Computed values

compound, symmetry, case, method, remark, surface energy [J/m^2]
tetragonal Co2BaB2(1 0 1), I4/mmm, 13.7 Å thick film, r²SCAN, -, 1.70
monoclinic Sr4O3F2(1 1 0), C2/m, 10.2 Å thick film, r²SCAN, -, 1.22
tetragonal Ag5La4Ca(1 1 0), P4/mmm, 5.2 Å thick film, PET-MAD-S 1.6 (machine-learned potential), -, 0.74
MoRu2, P63/mmc, "(0001) surface, 19.6 Å film", PBEsol, -, 2.41
cubic AlNiRuNb(1 1 0), F-43m, 8.6 Å thick film, SG4, -, 2.20
tetragonal InAu2Zr3(1 0 1), P4/mmm, 12.0 Å thick film, r2SCAN+SOC, doubtful: it includes the strain energy of another functional's geometry, 1.69
monoclinic Cu3NiPt2(1 0 0), C2/m, 15.6 Å thick film, EAM (force field), -, 2.53
Zr8Sn, I4/mmm, "(110) surface, 6.8 Å film", MACE-MPA-0 (machine-learned potential), -, 1.47
Na2ZnSiSe4, I-4, "(100) surface, 13.3 Å film", PBEsol, -, 0.27
orthorhombic LaMgNO(1 0 0), Pca21, 11.4 Å thick film, r²SCAN, -, 0.86
tetragonal Y3Te2Se(1 1 0), I4/mmm, 11.8 Å thick film, r2SCAN+SOC, doubtful: it includes the strain energy of another functional's geometry, 0.36
WCo5Pt6, Cmmm, "(010) surface, 5.7 Å film", r2SCAN+rVV10, -, 2.58